Compound  Symmetry  System  Functional  Remark  Result
wz-AlN containing Mg and Zr at overall cation-site fractions of 12.5% and 12.5%, with the dopants filling consecutive (0001) cation layers in turn  -  stress-free Al36Mg6Zr6N48 supercell, coherent polarization reversal via the layered hexagonal structure  r²SCAN  not checked against measurements  switching barrier 184.8 meV per formula unit; energy of the reversed state relative to the start, with the dopants left in place 0.0 meV per formula unit; spontaneous polarization (half the charge switched along c) 126.4 μC/cm²
layered hexagonal phase of ZnO with a calcium cation fraction of 25%, constrained to stay flat  -  pinned to the wurtzite polymorph's (0001) surface mesh, biaxial in-plane strain of -3%, cation disorder from a single Zn36Ca12O48 SQS  r²SCAN+rVV10  -  effective coordination number of Zn 3.4; mean bond length of Zn 1.897 Å; effective coordination number of Ca 4.4; mean bond length of Ca 2.216 Å; effective coordination number of O 3.1; mean bond length of O 1.930 Å
interstitial Au in a-SiCN:H with 39 at.% H  -  charge state +1, E_F at midgap, averaged over the lowest-energy site of each cell  r²SCAN  not checked against measurements; the glass is a bond-switching model  solution energy (against bulk Au) 2.23 eV; solution energy (against a free Au atom) -1.19 eV
diamond-cubic germanium  No. 227  O(i)–F(i) pair, experimental lattice parameters, charge state -1, Cs symmetry  RPBE  the cell may be too small  mean distance from O to 2 Ge neighbours (for the defect's O, 64-site cell, one k-point) 1.803 Å; bond length F-Ge (the shortest at the defect, 64-site cell, one k-point) 2.337 Å
m-HfO2 (space group P21/c) with La on 12.5% of the cations and 3.12% of the O sites vacant for charge compensation, dopants filling successive adjacent cation planes perpendicular to the polar phase's a axis  -  relaxed lattice, Hf28La4O62 simulation cell  HSE  not checked against measurements  shortest edge of the pseudocubic cell 5.196 Å; middle edge of the pseudocubic cell 5.199 Å; longest edge of the pseudocubic cell 5.368 Å
α-quartz silica  -  V(O)–S(O) pair, ground-state configuration in each charge state  DD-r²SCAN  not checked against measurements  relaxation volume (charge 0) 11.2 Å³; slope of the formation energy with tensile biaxial strain in the (001) plane (charge 0) -49 meV/%; slope of the formation energy with tensile strain under uniaxial stress along [100] (charge 0, minimum over orientations) -63 meV/%; slope of the formation energy with tensile strain under uniaxial stress along [100] (charge 0, maximum over orientations) 17 meV/%
bare GaAs(110)  -  Al atom (bonded to 2 C and Cl, and to As of the surface) of intact adsorbed AlMe2Cl, coverage 0.74 per nm²  r²SCAN ΔSCF on r²SCAN+rVV10 geometries  not checked against measurements  core-level Al 2p3/2 binding-energy shift (relative to Al bonded to 2 C and Cl in gaseous AlMe2Cl) -2.31 eV; initial-state part of the Al 2p3/2 shift (relative to Al bonded to 2 C and Cl in gaseous AlMe2Cl) -0.13 eV; final-state (screening) part of the Al 2p3/2 shift (relative to Al bonded to 2 C and Cl in gaseous AlMe2Cl) -2.18 eV
Ti3SiC2  P63/mmc  In migration by the vacancy mechanism, on Si's site, paired with a vacancy of Si  PBEsol on r²SCAN geometries  not checked against measurements; activation energies built on it missed their lab check  migration barrier (within the (001) plane) 0.93 eV; top of the highest hop in which the guest moves (above the lowest guest-vacancy pair) 0.93 eV
aqueous [Au(C10H13N2O8)(OH)]⁻ ion  -  distorted square pyramidal, singlet, ligand bound by 2 amine N and 2 carboxyl O, protonated at carboxyl O; ligand, in any protonation state: ethylenediaminetetraacetate  B3LYP-D4/C-PCM with no outer waters  -  highest harmonic wavenumber 3757 cm-1
amorphous In-Ga-Zn-O (In:Ga:Zn = 5:1:6)  -  O atom (bonded to 1 In, 1 Ga and 2 Zn; 2.47 Å from the defect) at an O vacancy with one H 2.7 Å away (charge -1; as H on metal; the missing O was bonded to 2 In and 2 Zn; the metals nearest to the vacant site are In at 1.7 Å, Zn at 1.9 Å, In at 2.0 Å, Zn at 2.7 Å and Ga at 3.6 Å)  LAK on r²SCAN geometries  such values missed their lab check; a learned potential made the glass; it may ionize in a larger cell; metals trap two of the electrons, and in HSE06 such forms are almost never as stable as charge +1  quadrupole coupling C_Q of ¹⁷O 1.46 MHz
O absorbed interstitially just under the Al-terminated RuAl(100) surface  -  O coverage 5.6 atoms/nm² (4 per cell), most weakly bound atom at its most stable subsurface site within 2.15 Å of the surface, the rest staying adsorbed  rev-vdW-DF2  metastable, as a structure with another adatom moved lies lower  height of O above the clean surface's top atoms -0.58 Å; distance from O to the nearest Al 1.82 Å; distance from O to the nearest Ru 1.96 Å; distance from O to the nearest other O of the layer 2.33 Å; Bader charge of O -1.36 e
individual Pd adatom at the Cu(111) B-step with triangular microfacets  -  -  r²SCAN+rVV10  -  distance to the nearest Cu atom (at the step's foot) 2.49 Å; Bader charge (at the step's foot) -0.28 e; magnitude of its Hirshfeld spin moment (at the step's foot) 0.00 μB
amorphous Ga2O3 (a-Ga2O3)  -  O atom (bonded to 3 Ga at 1.83 to 2.16 Å), sample 5, generated by quenching, no defect introduced  r²SCAN  such values missed their lab check; a learned potential made the glass  quadrupole coupling C_Q of ¹⁷O 6.08 MHz; field-gradient asymmetry η 0.21
amorphous Al2O3 with 2.7 HBr nm⁻² adsorbed on the clean surface  -  1.11 nm² supercell  RPBE//r²SCAN+rVV10  a rebuilt layer, which a real surface needn't reach; one patch of a glass that a learned potential made  shift of the vacuum level from the unmodified surface (against the potential deep in the slab) 0.05 eV
magnesium oxide (MgO)  No. 225  Co(Mg) defect, charge +2, spin 1/2, about D3d symmetry, nucleus: O with 1 Co at 1.92 Å and 5 Mg at 2.13 to 2.36 Å, 1.92 Å from the atom with the most spin, mean of 6 alike  HSE  -  isotropic ¹⁷O hyperfine coupling a -2.36 MHz; axial ¹⁷O hyperfine coupling b (A∥ = a + 2b) 9.04 MHz; quadrupole coupling eQVzz/h of ¹⁷O -6.52 MHz; field-gradient asymmetry η 0.12; net spin on the atom (in its Voronoi cell) -0.030 electrons; net p spin on the atom (in its PAW sphere) -0.027 electrons
Br-covered W(110) at a coverage of 3.5 Br atoms/nm², starting from the clean surface  -  reaction 1/2 Br2(g) → Br(surface), 0.85 nm² supercell  rev-vdW-DF2//r²SCAN+rVV10  r2SCAN+rVV10 missed its lab check  mean reaction energy (from zero up to this coverage) -2.64 eV; mean reaction energy (from 1.2 per nm² up to this coverage) -2.64 eV
monoclinic zirconia  -  Mg(Zr) defect, total magnetic moment 0 μB for q = 0 and 1 μB for q = -1  r²SCAN  one charge is never the lowest (negative U); one vibration describes it poorly; from an extrapolated curve; such values missed their lab check  Huang Rhys factor (charge 0, from the geometry of charge -1) 23; Huang Rhys factor (charge -1, from the geometry of charge 0) 110
amorphous indium-zinc oxide (1:2 In:Zn)  -  O atom (bonded to 3 In and 1 Zn; to 3 In without the defect; 2.84 Å from the defect) at an O vacancy with one H 4.2 Å away (charge -1; as H on metal; the missing O was bonded to 2 In and 2 Zn; the metals nearest to the vacant site are In at 1.6 Å, Zn at 2.0 Å, Zn at 2.5 Å, In at 3.1 Å and Zn at 3.3 Å)  HSE06 on r²SCAN geometries  such values missed their lab check; a learned potential made the glass; it may ionize in a larger cell; metals trap two of the electrons, and in HSE06 such forms are almost never as stable as charge +1  quadrupole coupling C_Q of ¹⁷O -2.53 MHz
ordered Sc0.125Al0.875N  No. 8  Pt(Sc) defect, chemically ordered alloy  HSE  -  zero phonon line (hole capture at charge -1) 2.99 eV; relaxation energy (hole capture at charge -1) 0.84 eV; mean phonon energy (hole capture at charge -1) 59 meV; lower bound on the Huang Rhys factor (hole capture at charge -1) 14.1; classical barrier to nonradiative capture (hole capture at charge -1) 1.38 eV; emission peak if radiative (hole capture at charge -1) 2.15 eV
interstitial H in amorphous In2O3 (in cells of 150 atoms)  -  +1 charge, hydroxyl H on an O linked to In at 2.20, 2.21, 2.33 Å, next O at 1.8 Å from H  r²SCAN  a learned potential made the glass; this method's wavenumbers just missed their lab check  harmonic O-H stretch wavenumber 3393 cm-1; O-H bond length 0.979 Å; Bader charge of H 0.59 e
Si30B8O72 glass (a borosilicate with cation ratio B:Si = 4:15)  -  reaction Si-O + HCl → Si-Cl + H-O of one molecule with one Si-O bond, single typical site, bond length 1.62 Å, target Si coordination: 4 O, leaving O coordination: 2 Si, bond angle at O: 130°, molecule alongside but not yet reacted  r²SCAN+rVV10  the glass is a bond-switching model  distance from the attacked Si to the leaving O 1.63 Å; distance from the attacked Si to the molecule's Cl 3.19 Å; distance from the molecule's Cl to the transferred H 1.28 Å; distance from the leaving O to the transferred H 2.83 Å
gaseous TiCl3(NSi2H6)  -  name: trichloro(disilylamido)titanium  ωB97M-V//ωB97X-D3(BJ)  not checked against measurements; unsure, as CCSD(T) disagrees  adiabatic electron affinity 2.75 eV; anion vertical detachment energy 3.29 eV
AlOs  No. 221  interstitial He (He(i)) diffusion, at 1 bar He, assuming a dilute solution and no compound formation  r²SCAN + harmonic transition-state theory  not checked against measurements  log10 of the permeability in atoms/(m s) (100 °C) -60.4; log10 of the permeability in atoms/(m s) (400 °C) -26.1; log10 of the permeability in atoms/(m s) (800 °C) -10.2
γ-indium monoselenide  -  Co(i) defect, Δμ_i = 0 for all elements, relative to the elemental phases  rev-vdW-DF2 with HSE06 band edges  a lower state may be missing; not checked against measurements  formation energy with Fermi level in mid gap 1.70 eV; most stable charge with Fermi level in mid gap 0.00 e
CH3CH2I* decomposition to CH2CH2I* and H* on the (111) face of iridium carrying 3.1 acetylacetonate groups per square nanometer  -  1.61 nm² cell, acac: acetylacetonate  RPBE//rev-vdW-DF2  the layer has a lower arrangement that the search missed; the barrier may be too high, as the path starts above the reactants' lowest state; the layer rearranges into a higher form than its reference, and a lower one may exist; the search may have missed a lower arrangement of the layer  energy of the transition state relative to the gas-phase reactant 2.55 eV
ordered Hf0.5Zr0.5O2  No. 7  Ti(Hf)–Al(Hf) pair, polar orthorhombic phase, Hf and Zr in alternate (001) planes, charge 0, spin 1/2, about C1 symmetry, nucleus: O with 1 Al at 2.02 Å, 1 Hf at 2.05 Å, 1 Zr at 2.19 Å and 1 O at 2.26 Å, 2.26 Å from the atom with the most spin  r²SCAN on HSE06 geometries  a lower, rearranged state exists; in a test radical the isotropic part was over 25% off the all-electron value  isotropic ¹⁷O hyperfine coupling a -68.2 MHz; axial ¹⁷O hyperfine coupling b (A∥ = a + 2b) -40.9 MHz
reaction Cu(dmap)* → Cu* + dmap* on Al/Cu-terminated θ-CuAl2(101)  -  dmap: 1-dimethylamino-2-propoxide  rev-vdW-DF2  this method missed its lab check  activation barrier from the adsorbed reactant 0.39 eV
the aqueous cleavage of the Si-O bond of SiF3-OSiH3 (a cluster model of SiO2) by HF2⁻  -  4 further explicit waters, etchant at 1 mol/L, associative path  B3LYP-D4/C-PCM  this method missed its lab check  Gibbs energy rise at 25 °C (between the two points that set ωB97M-V's barrier) 27.9 kJ/mol
β-Si3N4(0001) with 6.0 NH2 and 6.0 NH per nm²  -  band of the C-C stretch of CH3 bonded to C (mixed with the N-C stretch of CH2 bonded to C and N; Si-N stretch of NH bonded to Hf and Si; the lower in wavenumber of 2 such; 2 modes per cell) at the reacting site after the step N-H* + Hf(NEtMe)4 → N-Hf(NEtMe)3* + HNEtMe, 1.5 nm² cell  r²SCAN+rVV10  such values missed their lab check in r2SCAN+rVV10; the product may have lower forms  harmonic wavenumber of the band's lowest mode 879 cm-1; harmonic wavenumber of the band's highest mode 901 cm-1
interstitial O near the interface of amorphous HfO2 on amorphous SiO2  -  3.4 Å into the amorphous HfO2 from interface 2, bonded to 2 O at charge +2, bonded to 4 Hf at charge -2  HSE  one site in one model  net spin moment (charge state 0) 0.00 μB; length of the O atom's shortest bond, to O (charge state 0) 1.448 Å; intrinsic atomic orbital (IAO) charge of the O atom (charge state 0) -0.40 e
amorphous In-Zn oxide (In:Zn = 5:1)  -  O atom (bonded to 4 In; 3.06 Å from the defect) at an O vacancy (charge +2; the missing O was bonded to 3 In; nearest metals In at 2.3 Å, In at 2.5 Å, In at 2.8 Å, In at 3.2 Å and In at 3.2 Å)  r²SCAN  such values missed their lab check; a learned potential made the glass; the sign means little, as η is near 1  quadrupole coupling C_Q of ¹⁷O 2.26 MHz; field-gradient asymmetry η 0.99
a-InGaZnO4 surface at a coverage of 6.9 OH/nm²  -  band of the C-C stretch of CH3 bonded to C (mixed with the O-C stretch of CH bonded to two C and O; the lower in wavenumber of 2 such; one mode per cell) at the reacting site after the step O-AlMe(OiPr)* + H2O → O-Al(OH)(OiPr)* + CH4 (earlier: AlMe2(OiPr) monomer binds at O-H and loses Me as CH4), 1.2 nm² surface cell  r²SCAN+rVV10  one small patch, and a learned potential made the glass; the product may have lower forms  mean length of the stretching bonds 1.515 Å; Cartesian force constant between the bond's two atoms (along the bond) 18.9 eV/Å²; share of the named motion in the band 53 %